Simulation summary

Within DFT-r2SCAN, a (001) slab of Ce₃GeTe₂ in C2/m is found to have a r2SCAN molecular adsorption energy of NH₃ of -1.09 eV.

Within DFT-r2SCAN, a (100) slab of cubic Ti₂C is found to have a r2SCAN molecular adsorption energy of NH₃ of -0.89 eV.

A (201) slab of ordered YSe₀.₇₅S₀.₂₅ in Cmmm was studied in DFT-r2SCAN, where its r2SCAN molecular adsorption energy of NH₃ equals -0.91 eV.

A (110) slab of Gd₂Hg in I4/mmm was studied in DFT-r2SCAN, where its r2SCAN molecular adsorption energy of NH₃ equals -0.87 eV.

A (10-14) slab of Ba₆Ga₅N in R-3c was studied in DFT-r2SCAN, where its r2SCAN molecular adsorption energy of NH₃ equals -0.66 eV.

A (211) slab of Th₂Hg in I4/mcm was studied in DFT-r2SCAN, where its r2SCAN molecular adsorption energy of NH₃ equals -0.97 eV.

Within DFT-r2SCAN, a (001) slab of BaCe₂O₄ in Pnma is found to have a r2SCAN molecular adsorption energy of NH₃ of -0.79 eV.

A (221) slab of CaMg₄Sn₂ in P4₂/mnm was studied in DFT-r2SCAN, where its r2SCAN molecular adsorption energy of NH₃ equals -0.93 eV.